ωB97M-V//r²SCAN+rVV10 gives NF3 on an a-HfO2 slab with a surface density of 6.7 F per nm² (undissociated, 0.84 molecules/nm²) (remark: not checked against measurements; one small patch, and a learned potential made the glass; the surface is metastable, as it has a lower form; at best metastable, as a reacted form is lower in r2SCAN+rVV10) an adsorption energy (negative if bound) of -0.52 eV.
RPBE//r²SCAN+rVV10 gives the reaction O-WF5* + MeNH2 → O-WF4(NHMe)* + HF (co-reactant's ligand exchange; following O-H* + WF6 → O-WF5* + HF; the grafted W is bonded to one O of the surface) on α-cristobalite SiO2(101) with 4.9 single silanols per nm² (1.63 nm² cell) (remark: not checked against measurements) an adsorption energy prior to reaction (negative values indicate binding) of -0.04 eV, an energy of reaction ΔEr (reactants and products both separated) of 0.42 eV, a reaction energy from isolated reactants to adsorbed products (before desorption) of 0.25 eV and a desorption energy of the gaseous byproduct of 0.17 eV.
rev-vdW-DF2 gives adsorbed CH3CH2OH on Me-amd-precovered (2.5 nm⁻²) Rh(111) (1.57 nm² cell, Me-amd: N,N'-dimethylacetamidinate) a r_max(C–H), adsorbate-internal bonds of 1.11 Å, a d_C–C of the adsorbed species of 1.52 Å, a r(C–O) within the adsorbate of 1.43 Å and a r(O–H) within the adsorbate of 0.99 Å.
ωB97M-V//ωB97X-D3(BJ) gives a ligand-exchange intermediate for ReF6(g) + BCl3(g) → ReClF5(g) + BCl2F(g) (doublet, old and new bonds both present) (remark: not checked against measurements; strong spin-orbit coupling is left out) a H − H(separated reactants) at 298 K of 47.1 kJ mol⁻¹.
rev-vdW-DF2 gives AlI* on Al/Co-terminated CoAl(110) precovered with 6.6 O*/nm² (A = 0.91 nm²) (remark: this method missed its lab check on clean surfaces) an adsorption energy E_ads (negative = bound) of -3.75 eV and a ΔΔE_ads vs. clean surface (positive = weaker binding) of -0.68 eV.
HSE06 ΔSCF gives an O atom (bonded to 1 H at 0.97 Å, 1 Ga at 1.81 Å and 1 Zn at 2.05 Å; bonded to the added H; 5.9 Å into the amorphous InGaZnO4 from the interface) at an O vacancy with added 2 H (charge +4; 5.5 Å into the amorphous InGaZnO4 from the interface) in a stack of amorphous HfO2 film on amorphous InGaZnO4 (remark: atoms' shifts narrowly missed their lab check; one small model of the interface; includes a wider rearrangement of the stack; atoms move off their sites; the passivant doesn't stay bonded at the defect) an EB − ⟨EB⟩ for O 1s (average taken inside the amorphous InGaZnO4 without the defect) of 1.96 eV.
harmonic transition-state theory on optB88-vdW//rev-vdW-DF2 gives the reaction Ni(acac)2* → Ni(acac)* + acac* on Al/Ni-terminated NiAl(110) precovered with 1.2 acac per nm² (1.64 nm² cell, acac: acetylacetonate) (remark: the same calculation in rev-vdW-DF2 missed its lab check on clean surfaces' barriers; the barrier may be far too high, as the path may not begin at the reactant's lowest pose; the path may rise further; only an estimate, as no saddle converged; may be too fast, as any rise to the separated fragments isn't counted) a log10 kf(200 °C) in s⁻¹ of 6.0, a log10 kf(300 °C) in s⁻¹ of 7.5, a log10 kf(400 °C) in s⁻¹ of 8.5 and a base-10 logarithm of the reaction probability per incident gas molecule at 300 °C, if not blocked by the layer of 0.0.
r²SCAN on r²SCAN+rVV10 geometries gives a Cl atom (bonded to W) of intact adsorbed WCl5 on clean Co(0001) (θ = 1.19 nm⁻²) (remark: a charge-transfer final state, so the main line may lie higher) a Cl Bader charge (core-hole state, incl. hole charge) of 0.02 e and a Bader electrons gained by the adsorbate upon core-hole creation (overestimates the charge transfer) of 0.94.